Simulation summary

4H-SiC, complex of C-site F and Si-site Be, 4H polytype, charge 0, spin 1/2, on the hexagonal site of Si and the quasi-cubic site of C, about C1 symmetry, nucleus: F with 2 Si at 1.85 Å, part of the defect, 2.58 Å from the atom with the most spin by HSE06 hybrid DFT (remark: this charge is never the stable one; in a test radical the isotropic part was over 25% off the all-electron value) → ¹⁹F isotropic hyperfine interaction A_iso 1444 MHz, anisotropic ¹⁹F hyperfine constant b (A∥ = a + 2b) 58.4 MHz
sinoite (Si2N2O), complex of Si-site P and O-site F, charge -1, spin 1/2, about C1 symmetry, nucleus: F with 1 Si at 1.59 Å, part of the defect, 3.33 Å from the atom with the most spin by HSE06 hybrid DFT (remark: this charge is never the stable one; in a test radical the isotropic part was over 25% off the all-electron value) → ¹⁹F isotropic hyperfine interaction A_iso -0.70 MHz, anisotropic ¹⁹F hyperfine constant b (A∥ = a + 2b) 1.03 MHz